Simulation summary

We ran r²SCAN on CuAgCdSiSe2Te2 (space group C2) and found that its formation energy per atom is -0.3 eV/atom.

We ran WC on TaFe6Al intermetallic (space group P4/mmm) and found that its net magnetization is 1.4 μ_B/atom.

We ran r²SCAN on Sc2Al intermetallic (space group P63/mmc) (+0.5% biaxial strain in the (10-10) plane) and found that its volume per atom is 21 Å^3/atom.

When Ru3Pd3Al5In intermetallic (space group Cmm2) is calculated with PET-OMAD-S (machine-learned potential), the volume per atom is 14 Å^3/atom.